Cd3 Mg1 S6 Zn2 [P1, No. 1], S_Cd^× center (site 3 of 3), 24-atom supercell, referenced to the pure elements; PBE; formation energy: 3.66 eV
fcc metallic silver, v_Ag^× center, 27-atom supercell, referenced to the pure elements; MACE-MPA-0 (machine-learned potential); formation energy: 0.77 eV; vs experiment: Ag (Fm-3m): vacancy formation energy 1.1 eV (average of experimental values)
C3 Ge1 Si2 [Cm, No. 8], v_Si^× center (site 3 of 4), 36-atom supercell, referenced to the pure elements; rSCAN (remark: doubtful: it includes the strain energy of another functional's geometry); formation energy: 1.40 eV
zirconium sulfocarbide MAX phase, v_S^× center, 32-atom supercell, referenced to the pure elements; PET-OMAD-S (machine-learned potential); formation energy: 4.07 eV
Ga5 Pd1 [I4/mcm, No. 140], v_Ga^× center (10-fold site), 48-site supercell, μ_Ga at the Ga-rich limit; PBEsol (remark: doubtful); formation energy: 0.48 eV
Co2GeSi [P21], neutral Si-on-Co antisite (next to 6 Co, 3 Ge and 4 Si), 32-atom cell, from the pure elements; r2SCAN; formation energy: 3.28 eV
VMoSTe3 [P3m1], neutral S-on-Mo antisite, 24-atom cell, from the pure elements; r2SCAN+rVV10 (remark: doubtful: it includes the strain energy of another functional's geometry); formation energy: 4.11 eV
tetragonal perovskite barium titanium oxide, Ti_Ba^× center, 40-atom supercell, referenced to the pure elements; PW91 (remark: doubtful: it includes the strain energy of another functional's geometry); formation energy: 2.70 eV
GaBN2 [P3m1], neutral B-on-Ga antisite, 36-atom cell, from the pure elements; LDA (remark: doubtful: it includes the strain energy of another functional's geometry); formation energy: -1.53 eV
Al5 As6 Ga1 [Pmm2, No. 25], v_As^× center (site 1 of 4), 24-atom supercell, referenced to the pure elements; PBEsol; formation energy: 3.79 eV
potassium metastannate [Pnma, No. 62], v_Sn^× center, 24-atom supercell, referenced to the pure elements; LDA; formation energy: 8.21 eV
Co1 Fe1 Ni6 [P4/mmm, No. 123], Co_Ni^× center (next to 4 Fe and 8 Ni), 32-atom supercell, referenced to the pure elements; r2SCAN (remark: doubtful: it includes the strain energy of another functional's geometry); formation energy: -0.01 eV
niobium(II) oxide [Pm-3m, No. 221], v_Nb^× center, 24-site supercell, μ_Nb at the Nb-rich limit; LDA (remark: doubtful: it includes the strain energy of another functional's geometry); formation energy: 2.36 eV
Y3Pd4 [R-3], neutral Pd vacancy (site 1 of 3), 28-atom cell, Pd-rich; PBEsol; formation energy: 1.58 eV
C1 N1 Ti2 [R-3m, No. 166], C_i^× center, 28-atom supercell, referenced to the pure elements; WC (remark: doubtful: it includes the strain energy of another functional's geometry); formation energy: 5.59 eV
alpha-Sn [Fd-3m], neutral O interstitial, 32-atom cell, from the pure elements; PBEsol; formation energy: -1.39 eV